Calculated properties

* otherwise H-covered Si(001)-2×1, reaction SiH3Cl(g) → SiH3* + Cl* (dissociative adsorption; SiH3 goes to the Ge atom and Cl to the Si atom) at neighbouring atoms of two dimers in one row (bare Si and bare Ge), 2.36 nm² cell: transition-state theory on rev-vdW-DF2//r2SCAN+rVV10 (remark: r2SCAN+rVV10 missed its lab check on barriers) base-10 logarithm of the rate constant (s⁻¹) at 800 °C, with the adsorbed state as the initial state 11.2, base-10 logarithm of the rate constant (s⁻¹) at 1000 °C, with the adsorbed state as the initial state 11.4
* wurtzite GaN(0001) film sandwiched between two W(110) electrodes under short-circuit boundary conditions, 8 cation planes thick, bcc W strained to fit the film, single domain, planes counted from the interface that the polarization points away from: r2SCAN+rVV10 (remark: not checked against measurements; an interface reacted) out-of-plane polar displacement of cations relative to anions in cation layer 7 0.65 Å, out-of-plane polar displacement of cations relative to anions in cation layer 8 0.71 Å
* am-Ga₂O₃, O atom (of a hydroxyl; neighbours Ga at 2.01 Å (which has 5 O), Ga at 2.07 Å (5 O); H at 0.974 Å; 0.97 Å from the defect) at interstitial H (charge +1; as a hydroxyl; nearest metals Ga at 2.5 Å, Ga at 2.6 Å, Ga at 2.6 Å, Ga at 3.2 Å and Ga at 3.3 Å), 1 eV broadening, energies calibrated against the measured ZnO peak: r2SCAN with half a core hole (remark: such values missed their lab check; a learned potential made the glass) O K-edge absorption onset at a cross section of 0.25 Mb 534.02 eV, spectral centroid Ec of the oxygen K-edge absorption in the range 528 to 548 eV 540.06 eV, O K-edge XAS peak position (1st of 4 peaks) 536.2 eV, position of the 2nd of 4 oxygen K-edge absorption peaks 537.8 eV, O K-edge absorption peak energy (3rd of 4 peaks) 543.8 eV, energy of the 4th of 4 peaks in the oxygen K-edge X-ray absorption spectrum 546.4 eV
* the reaction RhF6* + SiI3* → RhF5* + SiFI3* on Si-terminated MnP-type RhSi(011) (axes b < a < c): harmonic transition-state theory on rev-vdW-DF2 (remark: this method missed its lab check on barriers; only an estimate, as no saddle converged; a reactant or product has no intact minimum; further bonds break past the saddle) log10 kb (s⁻¹ per site, unit coverages) at 300 °C -2.2
* Al(CH₃CH(CH₂)CH₃)F* → AlF* + CH₃CH(CH₂)CH₃* on the Al/Ni-terminated NiAl(110) surface: RPBE//rev-vdW-DF2 intrinsic activation energy of the surface step, from the adsorbed reactant 1.10 eV
* monoclinic hafnium(IV) oxide (P2₁/c, monoclinic), substitutional Be on the Hf site (BeHf), in the q = -2 charge state: r2SCAN meta-GGA q_Bader(O) for one atom 1.7 Å from the defect center -1.44 e, q_Bader(O) averaged over 2 atoms 1.8 Å from the defect center -1.42 e, q_Bader(O) for one atom 2.6 Å from the defect center -1.31 e, q_Bader(O) averaged over 3 atoms 2.7 Å from the defect center -1.29 e, q_Bader(Hf) for one atom 3.0 Å from the defect center 2.62 e, q_Bader(Hf) averaged over 2 atoms 3.3 Å from the defect center 2.65 e
* OH/H-terminated Si(100)-(2×1) (one of each per dimer, all OH on the same side of the dimer row), Br atom (in HBr; bonded to H; accepting an H bond from O) of reacted HBr (split into Br (with no bond to the surface) and H (on O)), adsorbed at an areal density of 0.85/nm²: r2SCAN ΔSCF on r2SCAN+rVV10 geometries (remark: its lab check passed, but had no case like this; other products may be lower) EB(Br 3d5/2) (adsorbate-free surface E_vac = 0, calibrated to one experimental line) 72.80 eV
* gallium mononitride, Mg–F complex (Mg(Ga)–Fᵢ), charge -2, atom: F with 1 Mg at 1.88 Å, 2 Ga at 1.99 Å and 6 N at 2.34 to 2.45 Å, part of the defect: HSE06 ΔSCF on r2SCAN geometries (remark: such values missed their lab check, which had only other elements) F 1s core-level shift with respect to F_N in the +2 charge state -4.19 eV
* O at an interstitial site in amorphous In-Zn oxide (In:Zn = 5:1 at. ratio), at a site where it rests at charge 0 as a peroxide ion, with O bonded to Zn at 2.05 Å, In at 2.30 Å, In at 2.37 Å, and O bonded to In at 2.12 Å, In at 2.23 Å, In at 2.39 Å: HSE06 hybrid DFT (remark: a learned potential made the glass; not checked against measurements, and a related check on crystals missed; a single hole may be bound too weakly; one site in one model; includes a lasting rearrangement of the glass) effective two-electron correlation energy (U_eff) 0.64 eV
* gaseous IrBr2⁻, triplet, anion of: iridium dibromide: ωB97X-D3(BJ) harmonic frequency ω_1 (of 4 modes, lowest first) 63 cm^-1, harmonic frequency ω_2 (of 4 modes, lowest first) 63 cm^-1, harmonic frequency ω_3 (of 4 modes, lowest first) 208 cm^-1, harmonic frequency ω_4 (of 4 modes, lowest first) 254 cm^-1
* the reaction Cu(acac)2* + H* → Cu(acac)* + Hacac* on Cu(111), Hacac: acetylacetone (enol), acac: acetylacetonate: harmonic transition-state theory on RPBE//rev-vdW-DF2 (remark: the saddle is only one stage's, and another may be higher; DFT didn't follow the whole path) base-10 logarithm of the per-site forward rate constant in s⁻¹ at 200 °C and unit coverages 5.1, base-10 logarithm of the per-site forward rate constant in s⁻¹ at 300 °C and unit coverages 6.4, base-10 logarithm of the per-site forward rate constant in s⁻¹ at 400 °C and unit coverages 7.4, log10 kb (s⁻¹ per site, unit coverages) at 300 °C -2.0
* reaction Ru(cyclo[C(CH2CH3)CCHCHCH])(EtCp)* → Ru(EtCp)* + cyclo[C(CH2CH3)CCHCHCH]* on Ru(10-15): harmonic transition-state theory on rev-vdW-DF2 (remark: this method missed its lab check on barriers; the barrier may be too low, as DFT didn't follow the whole path) 200 °C forward rate constant, log10(k/s⁻¹) 1.0, 300 °C forward rate constant, log10(k/s⁻¹) 3.0, 400 °C forward rate constant, log10(k/s⁻¹) 4.4, log10 kb (s⁻¹ per site, unit coverages) at 300 °C 0.5
* La-substituted wurtzite AlN (16.7% cation-site substitution), (0001) thin film under +1% biaxial strain, one quasirandom Al₄₀La₈N₄₈ supercell, monodomain state: DFT-LDA (remark: not checked against measurements) piezoelectric constant e33 1.55 C/m², piezoelectric constant e31 -0.62 C/m², piezoelectric constant e15 -0.56 C/m², clamped-film piezoelectric coefficient e31,f -1.20 C/m²
* amorphous Al₂O₃ with 7.2 OH/nm², reaction [C6H5N]H* + HfCl4 → [C6H5N]HfCl3* + HCl at a full inhibitor layer of aniline (bound by aniline + OH* → C6H6N* + H2O; 4.5 per nm²), less one molecule per cell,, 1.11 nm² surface unit cell, gas-phase pressure of 10 Pa: transition-state theory on r2SCAN+rVV10 (remark: not checked against measurements; one patch of a glass that a learned potential made; the slab has a lower form; with estimated vibrations) log10 of the prefactor of the reaction from the adsorbed state in s⁻¹ at 250 °C 13.1, log10(k/s⁻¹) from the adsorbed state at 250 °C -3.4
* 3C polytype of SiC (F-43m) with gallium substituting for 3.12% of the silicon at a dopant density of 1.5×10²¹ cm⁻³, periodically doped with neutral impurities, r2SCAN cell parameters from before doping, excluding SOC: TASK on r2SCAN geometries (remark: the same calculation in HSE06 missed its lab check) calculated doped-minus-undoped band gap difference using the host-like band edges -0.022 eV
* reaction Si3H8* → SiH3SiH2* + SiH3* on Mo/Si-terminated tetragonal MoSi2(110): RPBE//rev-vdW-DF2 (remark: it probably has a faster way to split) transition-state energy relative to the gas-phase reactant -1.66 eV